| Crystal | Space group | Theory | Result |
|---|---|---|---|
| Mg2TiZn6 | P6/mmm | DFT (r2SCAN) | density of states at the Fermi energy 0.32 per eV per atom |
| ThCoGa4 | Cmcm | DFT (r2SCAN) | elastic constant C$_{44}$ 49.2 GPa; elastic constant C$_{55}$ 80.7 GPa; elastic constant C$_{66}$ 50.5 GPa |
| SrCa$_{2}$Al$_{4}$ | Immm | DFT (r2SCAN) | CIELAB lightness 81; a* (CIELAB colour) 3; yellowness (b*) 9; chroma in the CIE L*a*b* colour space 10 |
| Ba$_{2}$CeHgSe$_{5}$ | Cmc2$_{1}$ | r2SCAN+rVV10 | enthalpy of formation -1.78 eV/atom |